Calculations on the reaction HfCl4 → HfCl3* + Cl* on aminated m-HfO₂(001) with 3.8 bridging NH₂/nm² and 3.8 bridging OH/nm² (1.06 nm² periodic slab model) with optB88-vdW//r²SCAN+rVV10 (remark: not checked against measurements; the slab has a lower form) yield a reaction energy from the separated reactants to the adsorbed products of -1.59 eV.
With optB88-vdW//r²SCAN+rVV10, we obtain for the reaction [C7H6O]* + Ru(tmm)(CO)3 → [C7H6O]Ru(tmm)(CO)2* + CO (Ru(tmm)(CO)3 = tricarbonyl(trimethylenemethane)ruthenium) at a full inhibitor layer of benzaldehyde (bound by benzaldehyde → benzaldehyde*; 2.2 per nm²), less one molecule per cell, on clean TiN (100) facet (1.78 nm² periodic slab model) (remark: not checked against measurements; from a constrained structure, not a true saddle) an apparent barrier (transition state vs. separated reactants) of 0.40 eV and a transition-state energy relative to the adsorbed state of 1.45 eV.